Simulation summary

Compound; Space group; System; Functional; Result; experimental value
CuMo2; No. 139; -; rVV10; volume 15.1 Å³ per atom; -
B3 beryllium selenide; -; +1% (001) biaxial strain, out-of-plane dimension fixed; DSH+SOC; calculated band gap 3.79 eV; unstrained BeSe (adamantine, F-43m): band gap 4.3 eV (300 K)